Calculated properties

formula	symmetry	case	method	result
AgNi2VS4	P-42m	-	MACE-MPA-0 (machine-learned potential)	incompressibility 28 GPa
tetragonal AlSr2O3H	I4mm, no. 107	at 3 GPa	DFT-r2SCAN	mean atomic volume 12.6 Å3/atom